Calculated properties

compound	symmetry	method	atomic volume [Å^3/atom]
orthorhombic NaBCl4	No. 63	GGA-PBEsol	24